Simulation summary

formula; system; functional; remark; result
atomic hydrogen on the aluminum/rhodium-terminated RhAl(110) surface precovered with phosphorus at 7.9 atoms/nm²; lateral cell area: 1.01 nm²; RPBE//rev-vdW-DF2; "the same calculation in rev-vdW-DF2 missed its lab check on clean surfaces; the surface itself rearranges; the layer rearranges into a lower form than its reference; the search may have missed a lower arrangement of the layer"; "ΔE_form, H2(g) reference 0.08 eV; E_ads − E_ads(clean surface), positive if weaker 0.45 eV"
CH2CHCH2-precovered Mo(321) (2.7 CH2CHCH2 per nm²) with adsorbed CHOH; lateral cell area: 1.11 nm²; RPBE//rev-vdW-DF2; the same calculation in rev-vdW-DF2 missed its lab check on clean surfaces; "E_f [CH4(g)/H2O(g)/H2(g) reference] 2.06 eV; E_ads − E_ads(clean surface), positive if weaker 0.33 eV"
CHCHCH on Al/Cu-terminated θ-CuAl2(101); -; r2SCAN+rVV10//rev-vdW-DF2; "the same calculation in rev-vdW-DF2 missed its lab check; the surface itself rearranges"; ΔE_form (ref. CH4(g) and H2(g)) 4.04 eV
near-interfacial C_i defect in the SiO2-on-4H-SiC(1-100) structure; 1.0 Å into the amorphous SiO2 from interface 2, bonded to 1 C + 1 O at charge +2, bonded to 1 C + 1 O + 1 Si at charge -2, Fermi level at the VBM of 4H-SiC, against graphite; r2SCAN; "one site in one model; includes a wider rearrangement of the stack; the defect moves or rebonds away from this site; not converged with the cell's size; not checked against measurements"; defect formation energy E_f for q = 0 1.09 eV
CH2CH2I on Cl-precovered Rh(111) (6.0 Cl/nm²); lateral cell area: 1.01 nm²; RPBE//rev-vdW-DF2; the same calculation in rev-vdW-DF2 missed its lab check on clean surfaces; E_f [CH4(g)/HI(g)/H2(g) reference] 2.85 eV
V_Si near the interface of Al2O3 on the 4H polytype of SiC, (0001) face; 0.8 Å into the 4H-SiC from interface 1, the Si face, (0001), of 4H-SiC against Al2O3, at a site bonded to 3 C + 1 O, Fermi level at the VBM of 4H-SiC, against Si; r2SCAN; "one site in one model; includes a wider rearrangement of the stack; a broken-symmetry spin state; not checked against measurements"; defect formation energy E_f for q = -1 8.89 eV
H interstitial near the interface of pseudomorphic Al0.5Ga0.5N with GaN(0001); 6.3 Å into the Al0.5Ga0.5N from interface 1, the Ga face, (0001), of GaN against Al0.5Ga0.5N, bonded to 1 Ga + 1 N at charge +1, bonded to 2 Al + 1 Ga at charge -1, Fermi level at the VBM of GaN, against H2 molecules; HSE06; "one site in one model; the H stays a proton, with its electrons on the stack's own atoms; not checked against measurements"; defect formation energy E_f for q = 0 2.97 eV
interstitial H near the interface of SiO2 on the polar faces of Al0.25Ga0.75N; 1.5 Å into the amorphous SiO2 from interface 1, the metal face, (0001), of Al0.25Ga0.75N against SiO2, bonded to 1 N at charge +1, bonded to 1 Al at charge -1, Fermi level at the VBM of Al0.25Ga0.75N, against H2 molecules; HISS; "one site in one model; not checked against measurements"; defect formation energy E_f for q = -1 3.47 eV
O vacancy near the interface of a-HfO2 on ML WSe2; site with bonds to 4 Hf in the amorphous HfO2 layer, 5.2 Å from interface 1, EF at the top of the monolayer WSe2 valence band, with respect to O2 molecules; HISS; "one site in one model; not checked against measurements"; "defect formation energy E_f for q = +1 5.16 eV; defect formation energy E_f for q = 0 6.42 eV"
CHC(O)CHC(O)O adsorbed on the Pt (111) facet; -; r2SCAN+rVV10//rev-vdW-DF2; the same calculation in rev-vdW-DF2 missed its lab check; E_f [CH4(g)/H2O(g)/H2(g) reference] 6.78 eV
Al(CH3)2 adsorbed on Al-terminated Al3Ti(110) precovered with 10.0 Cl per nm²; 1.4 nm² cell; RPBE//rev-vdW-DF2; "the same calculation in rev-vdW-DF2 missed its lab check on clean surfaces; the surface itself rearranges; the layer rearranges into a lower form than its reference; an adsorbed state may be short-lived; may include a further rebuilding of the surface"; ΔEf (vs. Al(s), CH4(g), H2(g)) 0.86 eV
Ga_As near the Al2O3/In0.5Ga0.5As(110) interface; 0.7 Å into the In0.5Ga0.5As from interface 1, the upper (110) face of In0.5Ga0.5As against Al2O3, at a site bonded to 1 Al + 2 Ga + 1 In, Fermi level at the VBM of In0.5Ga0.5As, against α-Ga and grey As; HISS; "one site in one model; a hybrid's energy for a metal is a doubtful reference; not checked against measurements"; "defect formation energy E_f for q = +2 -0.05 eV; defect formation energy E_f for q = 0 0.13 eV"
CH2 adsorbed on Ir(111) precovered with 1.9 hfac per nm²; 1.61 nm² cell, hfac: hexafluoroacetylacetonate; r2SCAN+rVV10//rev-vdW-DF2; the same calculation in rev-vdW-DF2 missed its lab check on clean surfaces; ΔE_form (ref. CH4(g) and H2(g)) 0.65 eV
CH3CNC(CH2)CH2/CoSi2(110) with mixed Co/Si termination; -; rev-vdW-DF2; "this method missed its lab check; the surface itself rearranges"; E_f [CH4(g)/NH3(g)/H2(g) reference] 4.48 eV
C2H5-precovered Ru(10-15) (5.9 C2H5 per nm²) with adsorbed CH2OH; lateral cell area: 1.35 nm²; r2SCAN+rVV10//rev-vdW-DF2; "the same calculation in rev-vdW-DF2 missed its lab check on clean surfaces; the layer rearranges into a higher form than its reference, and a lower one may exist; the layer has a lower arrangement that the search missed; the search may have missed a lower arrangement of the layer"; "E_f [CH4(g)/H2O(g)/H2(g) reference] 1.20 eV; E_ads − E_ads(clean surface), positive if weaker 0.89 eV"
Al_Zr near the a-ZrO2/a-Al2O3 interface; 0.7 Å into the amorphous ZrO2 from interface 1, at a site bonded to 7 O, Fermi level at the VBM of amorphous ZrO2, against fcc Al and hcp Zr; HISS; "one site in one model; includes a wider rearrangement of the stack; a hybrid's energy for a metal is a doubtful reference; not checked against measurements"; "defect formation energy E_f for q = +1 1.28 eV; defect formation energy E_f for q = -1 5.17 eV"
Ni(iPr-dad) adsorbed on Al-terminated NiAl(100); iPr-dad: 1,4-diisopropyl-1,4-diazabutadiene; RPBE//rev-vdW-DF2; the same calculation in rev-vdW-DF2 missed its lab check; ΔE_form (ref. Ni(s), CH4(g), NH3(g), H2(g)) 7.51 eV
adsorbed Al(CH3)Cl on Al-terminated Ni2Al3(10-11); -; r2SCAN+rVV10//rev-vdW-DF2; the same calculation in rev-vdW-DF2 missed its lab check; ΔE_form (ref. Al(s), CH4(g), HCl(g), H2(g)) -1.63 eV
interstitial H near the Si(111)/Si3N4 interface; interface 2, depth 3.1 Å (a-Si3N4), coordinated by 2 Si at charge +1 and by 1 Si at charge -1, EF = Si VBM, H2 reference molecules; HISS; "one site in one model; its depth differs with its charge; not checked against measurements"; defect formation energy E_f for q = -1 0.27 eV
NiCl on Ni/Si-terminated NiSi(111) in the presence of preadsorbed chlorine (6.9 × 10¹⁴ atoms/cm²); lateral cell area: 1.16 nm²; r2SCAN+rVV10//rev-vdW-DF2; "the same calculation in rev-vdW-DF2 missed its lab check on clean surfaces; the layer rearranges into a higher form than its reference, and a lower one may exist"; "ΔEf (vs. Ni(s), HCl(g), H2(g)) -0.87 eV; E_ads − E_ads(clean surface), positive if weaker 1.19 eV"
SiH3SiH2 adsorbed on Ru/Si-terminated CsCl-type RuSi(110) precovered with 3.1 PF3 per nm²; lateral cell area: 0.97 nm²; RPBE//rev-vdW-DF2; "the same calculation in rev-vdW-DF2 missed its lab check on clean surfaces; an adsorbate has partly split"; ΔE_form (ref. SiH4(g) and H2(g)) -0.65 eV
H_i in the interface region of HfO2 on In-terminated InP(001); 4.5 Å into the InP from interface 2, the lower cation-terminated (001) face of InP against HfO2, bonded to 1 H at charge +1, bonded to 1 In at charge -1, Fermi level at the VBM of InP, against H2 molecules; HISS; "one site in one model; the defect moves or rebonds away from this site; its depth differs with its charge; not checked against measurements"; defect formation energy E_f for q = +1 -1.83 eV
V_O near the Al2O3/GaAs(001) interface (As-terminated GaAs); 5.9 Å into the amorphous Al2O3 from interface 1, the upper As-terminated (001) face of GaAs against Al2O3, at a site bonded to 3 Al, Fermi level at the VBM of GaAs, against O2 molecules; HISS; "one site in one model; not checked against measurements"; defect formation energy E_f for q = 0 6.76 eV
an O vacancy near the interface of HfO2 on GaN(0001); 3.3 Å into the amorphous HfO2 from interface 1, the Ga face, (0001), of GaN against HfO2, at a site bonded to 4 Hf, Fermi level at the VBM of GaN, against O2 molecules; HSE06; "one site in one model; not checked against measurements"; "defect formation energy E_f for q = +1 3.52 eV; defect formation energy E_f for q = -1 10.35 eV"
oxygen vacancy in amorphous In–Y–O (In:Y = 5:1); averaged over 3 sites having 4 In about the O site, Fermi energy at the conduction band edge, with respect to ½O2; HSE06; "a learned potential made the glass; not checked against measurements"; E^f (q = +2) 2.81 eV
adsorbed SiFN(CH3)2 on Si-terminated Mo5Si3(110); -; optB88-vdW//rev-vdW-DF2; the same calculation in rev-vdW-DF2 missed its lab check; ΔE_form against gas-phase CH4, NH3, SiH4, HF and H2 -0.98 eV
Ru(acac)2(CO) adsorbed on Al/Ru-terminated RuAl(110); acac: acetylacetonate; RPBE//rev-vdW-DF2; the same calculation in rev-vdW-DF2 missed its lab check; ΔE_form (ref. Ru(s), CH4(g), H2O(g), H2(g)) 14.79 eV
CH_ad on the CoAl(110) facet terminated by both Al and Co and already bearing Al(CH3) at a surface density of 7.7 nm⁻²; lateral cell area: 0.91 nm²; rev-vdW-DF2; this method missed its lab check on clean surfaces; "ΔE_form (ref. CH4(g) and H2(g)) 1.62 eV; E_ads − E_ads(clean surface), positive if weaker 0.74 eV"
interstitial O near the Si(001)/HfO2 interface; 8.0 Å into the Si from interface 2, the lower (001) face of Si against HfO2, bonded to 2 Si at charge 0, Fermi level at the VBM of Si, against O2 molecules; r2SCAN; "one site in one model; not converged with the cell's size; not checked against measurements"; defect formation energy E_f for q = 0 -2.93 eV
SiH2Cl adsorbed on the Si-terminated NiSi2(111) surface pre-covered by 8.7 Cl nm⁻²; lateral cell area: 1.15 nm²; optB88-vdW//rev-vdW-DF2; "the same calculation in rev-vdW-DF2 missed its lab check on clean surfaces; the surface itself rearranges; the layer rearranges into a higher form than its reference, and a lower one may exist"; "E_f [SiH4(g)/HCl(g)/H2(g) reference] -0.19 eV; E_ads − E_ads(clean surface), positive if weaker 1.40 eV"
interstitial fluorine in amorphous indium zinc oxide (In:Zn = 1:1); site where it relaxes to a fluoride ion in the -1 charge state, F coordinated to Zn (2.06 Å) and In (2.12 Å), Fermi level at the CBM, relative to ½F2; HSE06; "a learned potential made the glass; not checked against measurements; one site in one model; includes a lasting rearrangement of the glass"; E^f (q = -1) -3.35 eV
an O vacancy near the interface of HfSiO4 on Si(001); 2.7 Å into the amorphous HfSiO4 from interface 1, the upper (001) face of Si against HfSiO4, at a site bonded to 2 Hf + 1 Si, Fermi level at the VBM of Si, against O2 molecules; r2SCAN; "one site in one model; not checked against measurements"; defect formation energy E_f for q = 0 6.58 eV